Simulation summary

## SiI4 adsorbed on Co/Si-terminated CoSi2(110)
detailed balance with unit sticking on rev-vdW-DF2 results
remark: this method missed its lab check on binding energies
log10 of the desorption rate constant in s⁻¹ (200 °C): 3.9
log10 of the desorption rate constant in s⁻¹ (300 °C): 6.1
log10 of the desorption rate constant in s⁻¹ (400 °C): 7.6